Formula, Symmetry, System, Functional, Remark, Result
alpha-quartz SiO2, P3221, "B on Si's site next to Mg on Si's site, charge 0, C1 symmetry, local vibrational mode: the 4th highest of 4, in a phonon gap", r²SCAN, "its lab check passed, but had no case like this; may lie within the host's longitudinal optical band", isotope shift of the harmonic wavenumber (¹⁰B in place of ¹¹B at the defect's B) 6.0 cm-1
α-Al2O3, R-3c, "C-H pair (C_O–H_i), charge -1, C1 symmetry, local vibrational mode: the 3rd highest of 4, an asymmetric Al-C-Al stretch", r²SCAN, "its lab check passed, but had no case like this", isotope shift of the harmonic wavenumber (D in place of the defect's H) -15.4 cm-1; harmonic H/D wavenumber ratio (D in place of the defect's H) 1.015; isotope shift of the harmonic wavenumber (¹³C in place of ¹²C at the defect's C) -28.0 cm-1